Q: What does HSE06 hybrid DFT give for a Re_Cd center in greenockite (CdS) (μi = μi(pure element) for every species) (remark: a hybrid suits this metal reservoir poorly; not checked against measurements)?
A: The defect formation energy E^f for a mid-gap Fermi level is 3.20 eV, the favoured charge state with the Fermi energy at the middle of the band gap is 1 e, the formation energy (charge +3, Fermi level at VBM) is 0.69 eV, the formation energy (charge +2, Fermi level at VBM) is 1.12 eV, the formation energy (charge +1, Fermi level at VBM) is 2.08 eV and the formation energy (charge 0, Fermi level at VBM) is 3.99 eV.